Calculated properties

| formula | case | theory | remark | length of the new Si-F bond in the product [Å] |
|---|---|---|---|---|
| amorphous SiO2 with a surface OH concentration of 4.1 × 10¹⁴ cm⁻² | etch step (*O)3Si(OH) + HF(g) + MeOH(g) → (*O)3SiF + CH3OH(g) + H2O(g) (HF replacing OH, with MeOH as the proton's relay), Si site with initial Si–O bond lengths of 1.59, 1.61, 1.64 and 1.65 Å, cell area 1.45 nm² | r²SCAN+rVV10 | one patch of a glass that a learned potential made; one site of one small amorphous model; the surface is metastable, as it has a lower form | 1.56 |
| Si(111) surface with each topmost Si atom bonded to one Cl atom | etch step (*Si)3SiCl + HF(g) → (*Si)3SiF + HCl(g) (HF replacing Cl), 1.15 nm² supercell | r²SCAN+rVV10 | - | 1.61 |